PET-OMAD-S (machine-learned potential) gives tetragonal Zr₄IrGa (space group I422, tetragonal) a volume per atom of 19.4 Å3/atom.
MACE-MPA-0 (machine-learned potential) gives La2AsTe (space group P4/mmm) a volume per atom of 31.8 Å3/atom.